Computed values

| Compound | Symmetry | Case | Theory | Remark | Result |
|---|---|---|---|---|---|
| rhombohedral InZrSeS | R3m, No. 160 | W_Zr, 1 of 7 replaced | HSE06 | doubtful: the cells may differ in a second way, such as a distortion that only some of them made, so their differences needn't come from the stated change | energy of substitution 3.4 eV |
| titanite-type CaGe2O5 | C2/c, No. 15 | Re_Ca, 25% Re-doped | r²SCAN | - | a 6.473 angstrom; cell length b 8.802 angstrom; length of lattice vector c 6.950 angstrom; average nearest-neighbor distance at the 7-coordinate dopant site 2.410 angstrom; ΔV/V (per-atom volumes) -0.753 % |
| Se2S | P21 | - | GW (G₀W₀@r2SCAN) | - | computed width of the largest electronic gap close to EF 2.513 eV; computed energy gap between occupied and unoccupied states 2.513 eV |
| Sr2PdNiAs4 | Pm | - | r²SCAN | - | a 4.463 angstrom; cell length b 4.532 angstrom; length of lattice vector c 8.634 angstrom; density ρ 6.299 g/cc; average nearest-neighbor distance 2.647 angstrom; Sr–neighbour distance averaged over the 15 closest atoms 3.367 angstrom |
| tetragonal ZnTl2F4 | I4/mmm, No. 139 | (001) surface, 13.8 Å thick film | HISS | - | computed direct band gap 5.507 eV |
| triclinic BiSb2GaTe6 | P1, No. 1 | nanosheet, 1-layer-thick film | v2-sregTM | doubtful | CBM depth below vacuum 4.6 eV |
| Nb5Fe | Cmmm | (100) surface, 6.8 Å film | PBEsol | - | magnetic moment 0.2 μB/atom |
| Pd2AuBi | Fm-3m | (110) surface, 4.6 Å film | r²SCAN | doubtful | density of states within about 0.2 eV of the Fermi energy 0.668 states/eV per atom |
| tetragonal Fr4OCl2 | I4/mmm, No. 139 | - | HSE06 | - | computed direct band gap 1.259 eV |
| tetragonal Nb2TiCN2 | I4/mmm, No. 139 | - | MACE-MPA-0 (machine-learned potential) | without LO-TO splitting | highest Γ-point phonon frequency 611 1/cm |
| rhombohedral AuMn2C | R-3m, No. 166 | (11-20) surface, 8.6 Å thick film | HSE06 | doubtful | work function Φ 4.2 eV |
| orthorhombic Ga2Sc5Te | Fmmm, No. 69 | Va_Te⁰, 32-atom cell, chemical potentials of the pure elements | r2SCAN-L | doubtful: it includes the strain energy of another functional's geometry | formation energy 3.9 eV |
| Hf10PtSb5 | C2 | - | SCAN+rVV10 | - | density of states within about 0.4 eV of the Fermi energy 0.606 states/eV per atom |
| Ti3NbC2N2 | Pm | neutral Ti vacancy (site 2 of 4), 32-atom cell | OFR2 | - | density of states within about 0.4 eV of the Fermi energy 0.301 states/eV per atom |
| kingstonite (Rh3S4) | - | - | HISS | - | density of states within about 0.4 eV of the Fermi energy 0.138 states/eV per atom |
| monoclinic PtTeSe4 | C2/m, No. 12 | nanosheet, 2-layer stack | LDA | - | CBM depth below vacuum 5.2 eV |
| cubic FeCrVSi | F-43m, No. 216 | (110) surface, 4.0 Å thick film | SevenNet-0 (machine-learned potential) | - | specific surface energy 2.4 J/m2 |
| Zr5N5O2 | C2/m | neutral C interstitial, 36-atom cell | HSE06 | - | density of states within about 0.4 eV of the Fermi energy 0.070 states/eV per atom |
| Au13Cu2 | P-1 | - | r²SCAN | - | density of states within about 0.4 eV of the Fermi energy 0.274 states/eV per atom |
| orthorhombic PuSi (plutonium monosilicide) | Pnma, No. 62 | (001) surface, 5.6 Å thick film | GAM | - | magnetic moment 3.1 μB/atom |
| hexagonal LuScO3 (lutetium scandate) | P63/mmc, No. 194 | (11-20) surface, 5.3 Å thick film | TM | doubtful: it includes the strain energy of another functional's geometry | specific surface energy 1.6 J/m2 |
| trigonal Ga2Hf8C3N3 | P-3m1, No. 164 | C_i⁰, 48-atom supercell | r²SCAN | - | largest atomic shift in the host crystal 0.124 angstrom |
| orthorhombic InSc4S2 | Cmcm, No. 63 | Va_Sc⁰ (10-fold site), 28-atom cell, chemical potentials of the pure elements | PET-OMat-S (machine-learned potential) | - | formation energy 1.9 eV |
| HoH2O2Cl | P21/m | - | PBEsol | - | formation enthalpy -2.1 eV/atom |